Computed values

compound; system; method; remark; result
the gas-phase abstraction Ni(dmap)2 + H → Ni(CH3N(CH3)CH2CH(CH2)O)(dmap) + H2; dmap: 1-dimethylamino-2-propoxide; r²SCAN-D4//ωB97X-D3(BJ); the same calculation in ωB97M-V missed its lab check on transition metals' reaction enthalpies; enthalpy change of the reaction at 298 K -21.5 kJ mol⁻¹
reaction MoCl5(g) + SiH4(g) → Mo(SiH3)Cl4(g) + HCl(g); -; PW6B95-D3(BJ)//ωB97X-D3(BJ); not checked against measurements; enthalpy change of the reaction at 298 K 31.4 kJ mol⁻¹
gas-phase reaction Ni(tmeda)Cl2 → Ni(CH3N(CH2)CH2CH2N(CH3)CH3)Cl + HCl; tmeda: tetramethylethylenediamine; r²SCAN+rVV10//PBE0-D3(BJ); "not checked against measurements; a ground state's spin is unsure"; reaction enthalpy ΔrH at T = 298 K 232.8 kJ mol⁻¹
gas-phase reaction PH2(NEt2) → PH + HNEt2; -; r²SCAN-D4//PBE0-D3(BJ); not checked against measurements; reaction enthalpy ΔHr at T = 298 K 194.0 kJ mol⁻¹
the gas-phase reaction HF + cyclo[OSiH2OSiH2OSiH2] → HOSiH2OSiH2OSiH2F; "second reactant: a molecular model of a siloxane ring of three Si; surface modeled: silica"; ωB97M-V//ωB97X-D3(BJ); not checked against measurements; "enthalpy change of the reaction at 298 K -56.9 kJ mol⁻¹; ΔG of reaction at 100 °C and 1 bar -19.7 kJ mol⁻¹; ΔG of reaction at 200 °C and 1 bar -9.0 kJ mol⁻¹; ΔG of reaction at 300 °C and 1 bar 1.6 kJ mol⁻¹; ΔG of reaction at 400 °C and 1 bar 12.2 kJ mol⁻¹"
the gas-phase oxidative addition CuI + SiH2Cl2 → CuH(SiHCl2)I; -; ωB97M-V//ωB97X-D3(BJ); "this method missed its lab check on transition metals' reaction enthalpies; a species has a lower, rearranged form; a species is a high-lying triplet, not what would really form"; "enthalpy change of the reaction at 298 K 208.8 kJ mol⁻¹; ΔG of reaction at 100 °C and 1 bar 251.2 kJ mol⁻¹; ΔG of reaction at 200 °C and 1 bar 263.5 kJ mol⁻¹; ΔG of reaction at 300 °C and 1 bar 275.7 kJ mol⁻¹; ΔG of reaction at 400 °C and 1 bar 287.7 kJ mol⁻¹"
gas-phase reaction TiCp(OtBu)3 → TiCp(OH)(OtBu)2 + Me2C=CH2; -; r²SCAN-D4//PBE0-D3(BJ); not checked against measurements; reaction enthalpy ΔHr at T = 298 K 76.3 kJ mol⁻¹
the gas-phase reaction AlH2(vinyl) → AlH3 + C2H2; -; ωB97M-V//PBE0-D3(BJ); not checked against measurements; "reaction enthalpy ΔHr at T = 298 K 185.1 kJ mol⁻¹; reaction Gibbs free energy at 298 K and 1 bar 149 kJ mol⁻¹; reaction Gibbs free energy at 500 K and 1 bar 125 kJ mol⁻¹; reaction Gibbs free energy at 700 K and 1 bar 100 kJ mol⁻¹"
gas-phase reaction GeCl4 + N2H4 → GeCl3NHNH2 + HCl; -; PW6B95-D3(BJ)//ωB97X-D3(BJ); -; enthalpy change of the reaction at 298 K 36.0 kJ mol⁻¹
gas-phase reaction cyclo[C(CH3)(SiCl3)CHCHCHCH] → cyclo[C(SiCl3)CHCHCHCH] + CH3; -; rev-vdW-DF2//PBE0-D3(BJ); not checked against measurements; reaction enthalpy ΔrH at T = 298 K 294.9 kJ mol⁻¹
IrCl(CO)3 + Zn(C2H5)2 → Ir(C2H5)(CO)3 + Zn(C2H5)Cl (gas-phase ligand exchange); -; PW6B95-D3(BJ)//ωB97X-D3(BJ); not checked against measurements; enthalpy change of the reaction at 298 K -47.3 kJ mol⁻¹
gas-phase reaction Al(CH3CH(CH2)CH3)Cl2 → Al(CH3CH(CH2)CH3)Cl + Cl; -; optB88-vdW//PBE0-D3(BJ); not checked against measurements; reaction enthalpy ΔrH at T = 298 K 473.6 kJ mol⁻¹